Calculated properties

Compound & Space group & Case & Functional & Remark & Result \\
\hline
cubic strontium titanium oxide & - & neutral antisite Ti on the Sr sublattice (Ti$_{\mathrm{Sr}}$), supercell of 35 atoms & PBE & doubtful: the moment doesn't fit the electron count, so bands are partly filled on this k-mesh & net spin moment of the cell 1.82 μB; largest spin moment on one atom 1.537 μB \\
Mg$_{2}$SSe & P3m1, no. 156 & P replacing Se (P$_{\mathrm{Se}}$) (site 1 of 2), 1 in every 8 substituted & HSEsol & doubtful & net spin moment of the cell 1 μB \\
B1 rubidium hydride & - & neutral vacant H site (Va$_{\mathrm{H}}$), supercell of 32 atoms & PBE & - & net spin moment of the cell 1 μB; largest spin moment on one atom 0.016 μB \\
W4Se5Te3 & P3m1 & I substituting for Se (site 3 of 5), 20% I & HSE06 & doubtful & net spin moment of the cell 0.040 μB; largest spin moment on one atom 0.030 μB \\
Cd6SSe3Te2 & P3m1 & P substituting for Te (site 2 of 2), 1 in 6 & optB88-vdW & doubtful & net spin moment of the cell 0.162 μB; largest spin moment on one atom 0.052 μB \\
alpha-trisilicon tetranitride & P31c, no. 159 & Ga replacing Si (Ga$_{\mathrm{Si}}$) (site 1 of 2), 1 in every 12 substituted & PBE & doubtful & net spin moment of the cell 0.500 μB; largest spin moment on one atom 0.102 μB \\
Al$_{5}$In$_{3}$P$_{8}$ & Cm, no. 8 & neutral antisite In on the P sublattice (In$_{\mathrm{P}}$) (site 6 of 8), supercell of 32 atoms & PBEsol & doubtful & net spin moment of the cell 0.222 μB; largest spin moment on one atom 0.018 μB \\
perovskite KMgF3 & Pm-3m & Cu substituting for Mg, 25% Cu & r²SCAN & - & net spin moment of the cell 1 μB; largest spin moment on one atom 0.795 μB \\
N$_{4}$NbO$_{4}$Ta$_{3}$ & Cm, no. 8 & Mo replacing Ta (Mo$_{\mathrm{Ta}}$) (site 1 of 3), 1 in every 12 substituted & PBEsol & - & net spin moment of the cell 1 μB \\
GeO$_{8}$Si$_{3}$ & Cmmm, no. 65 & Bi replacing Si (Bi$_{\mathrm{Si}}$) (site 2 of 2), 1 in every 6 substituted & r²SCAN & - & net spin moment of the cell 0.981 μB; largest spin moment on one atom 0.179 μB \\
AlGa$_{2}$In$_{3}$P$_{6}$ & P3m1, no. 156 & neutral Ga self-interstitial (Ga$_{\mathrm{i}}$), supercell of 36 atoms & PBEsol & doubtful & net spin moment of the cell 0.000 μB; largest spin moment on one atom 0.000 μB \\
carbon dioxide & Ima2, no. 46 & P replacing O (P$_{\mathrm{O}}$) (site 2 of 3), with 12.5% phosphorus & r²SCAN & - & net spin moment of the cell 1 μB; largest spin moment on one atom 0.365 μB \\